Simulation summary

According to r²SCAN+rVV10, ordered In0.5Ga0.5S0.25Te0.5Se0.25 (Pm, No. 6) (remark: doubtful: it includes the strain energy of another functional's geometry) has a mixing energy relative to In2Ga2SSe3 and In2Ga2STe3 in the Pm structure of -3.456 meV per atom.